Simulation summary

r²SCAN+rVV10 predicts that SiH2(NHtBu)2 adsorbed on bare rutile TiO2(110) (coverage 0.65 × 10¹⁴ cm⁻², molecular state) (remark: at best metastable, as a reacted form is lower in r2SCAN+rVV10) has a d_min(N_ads-Ti_surf) of 2.37 angstrom, a shortest H···O hydrogen-bond distance (adsorbate N-H donor) of 1.98 angstrom, a largest change in d(Si–N) from the free to the adsorbed molecule of 0.078 angstrom, a largest change in d(C–N) from the free to the adsorbed molecule of 0.075 angstrom and a largest change in d(N–H) from the free to the adsorbed molecule of 0.021 angstrom.